First-principles data

Q: What does r²SCAN+rVV10 give for C10H12ClN3O [P-1, no. 2]?
A: The E_f is -0.23 eV/atom.

Task: estimate the r²SCAN+rVV10 result for BaInSb [Pnma].
Answer: intraband plasma frequency 0.90 eV, Fermi velocity vF (rms) 3.87 ×10⁵ m/s, resistivity–mean free path product (ρλ) 259 ×10⁻¹⁶ Ω m², lowest plasma frequency ωp 0.63 eV, maximum plasma frequency 1.18 eV and resistivity × MFP along the best axis 161 ×10⁻¹⁶ Ω m²

Task: estimate the r2SCAN result for Mo3Cr3C [Fd-3m, no. 227].
Answer: average partial charge on molybdenum by Bader partitioning 0.47 e, average partial charge on chromium by Bader partitioning 0.07 e and average partial charge on carbon by Bader partitioning -1.61 e

Task: estimate the r²SCAN+rVV10 result for C14H9Cu2N5S2 [P21].
Answer: hull distance 214 meV/atom, crystal binding energy relative to isolated atoms 5.20 eV/atom and ρ 2.11 g cm⁻³

Task: estimate the r2SCAN result for Y2Co2Zn [C2/c, no. 15].
Answer: C46 3.5 GPa

Task: estimate the r²SCAN shifted to the HSE06 gap result for K2ScGaF6 [Fm-3m, no. 225].
Answer: RI (long-wavelength limit) 1.57, high-frequency relative permittivity 2.45, refractive index n (λ = 589 nm) 1.59, Abbe no. 29, E_onset (direct absorption, α = 1/μm) 5.09 eV and calculated absorption onset relative to the band gap 0.00 eV

Q: What does r2SCAN give for Ca8Ga3 [P-1, no. 2]?
A: The E_f is -0.34 eV/atom.

Task: estimate the r²SCAN+rVV10 result for RbPbTaS4 [P2_1/m, no. 11].
Answer: calculated band gap 2.77 eV

Q: What does r²SCAN+rVV10 shifted to the HSE06 gap give for InPSe2S2 [P1, no. 1]?
A: The RI (long-wavelength limit) is 2.48, the high-frequency relative permittivity is 6.16, the refractive index n (λ = 589 nm) is 2.65, the static electronic birefringence is 0.116, the optical birefringence at 589 nm is 0.144 and the Abbe no. is 11.

Task: estimate the r2SCAN result for Rh7Pt2 [P-31m, no. 162].
Answer: distance between nearest rhodium atoms 2.65 Å, distance between nearest platinum atoms 2.71 Å and distance between the nearest rhodium and platinum atoms 2.71 Å

Q: What does r²SCAN+rVV10 give for ordered In0.5Al0.5Se [Cm, no. 8]?
A: The E_f is -0.77 eV/atom.

Task: estimate the r²SCAN with spin–orbit coupling result for Fe2RuGa [F-43m, no. 216].
Answer: ruthenium orbital moment m_orb for S ∥ a 0.017 μB and gallium orbital moment m_orb for S ∥ a 0.003 μB

Q: What does r²SCAN+rVV10 give for TlCoZrSe3 [P2_1/m, no. 11]?
A: The effective electron mass in the b direction is 0.39 m0, the effective mass of electrons in the [101] direction is 2.1 m0 and the conduction-band effective mass at 6° from [10−1] is 2.8 m0.

Task: estimate the r²SCAN+rVV10 result for Ca2Zn3Bi4 [Cmce].
Answer: real part ε1 of the complex permittivity for 633 nm light 9.1 and imaginary dielectric function ε2(633 nm) 34

Task: estimate the r2SCAN result for NaLiGe4O9 [Pca2_1, no. 29].
Answer: Pugh's ductility index (B/G) 1.95, vl 6.10 km/s, speed of sound (transverse waves) 3.37 km/s, average sound velocity 3.75 km/s, ΘD 493 K and glass limit of κ_lat 1.4 W/m·K

Task: estimate the r2SCAN result for Ca3CuGa3Si2 [P-62m, no. 189].
Answer: mean Bader atomic volume of calcium 13.4 Å3, mean Bader atomic volume of copper 19.1 Å3, mean Bader atomic volume of gallium 20.9 Å3 and mean Bader atomic volume of silicon 27.6 Å3

Task: estimate the r²SCAN+rVV10 result for BaYBr4 [C2/c, no. 15].
Answer: electronic density of states at the Fermi level N(EF) 0.070 per eV per atom

Task: estimate the r2SCAN result for Pa5PuN6 [C2/m, no. 12].
Answer: Fermi-level density of states g(EF) in the presence of SOC 0.60 per eV per atom

Task: estimate the r²SCAN+rVV10 result for Cs2Bi2SnS6 [C2/m, no. 12].
Answer: atomic volume 30.8 Å^3/atom

Q: What does r2SCAN give for Sr2CrN3 [P-1, no. 2]?
A: The calculated band gap is 0.93 eV.

Task: estimate the r²SCAN+rVV10 result for ordered Cs1.5Rb0.5AgSb [Pm, no. 6].
Answer: mean Bader atomic volume of cesium 40.6 Å3, mean Bader atomic volume of rubidium 31.8 Å3, mean Bader atomic volume of silver 33.3 Å3 and mean Bader atomic volume of antimony 49.5 Å3

Task: estimate the r2SCAN result for τ-Zr2Co21B6.
Answer: ratio of absorption cross-section to particle volume for a small sphere suspended in water at wavelengths of 400 to 700 nm 13 μm²/μm³ and ratio of absorption cross-section to particle volume for a small sphere suspended in water at wavelengths of 700 to 1350 nm 4.4 μm²/μm³

Q: What does r2SCAN give for CaPdTe [P63mc]?
A: The mean Bader atomic volume of calcium is 14.3 Å3, the mean Bader atomic volume of palladium is 24.7 Å3 and the mean Bader atomic volume of tellurium is 33.3 Å3.

Task: estimate the r²SCAN+rVV10 result for CH10BN3 [I41/amd].
Answer: electron occupation of the 2p subshell per nitrogen atom 4.2 and occupied N 2p band centre relative to the VBM -5.00 eV